When a Ga atom (bonded to 4 O; 2.87 Å from the defect) at interstitial H (charge +1; as a hydroxyl; nearest metals Zn at 2.2 Å, Zn at 2.5 Å, In at 2.6 Å, In at 2.7 Å and Ga at 2.9 Å) in amorphous indium gallium zinc oxide with an atomic ratio of In:Ga:Zn = 5:1:6 is calculated with HSE06 on r2SCAN geometries (remark: such values missed their lab check; a learned potential made the glass), the ⁷¹Ga quadrupole coupling constant (C_Q) is 9.3 MHz.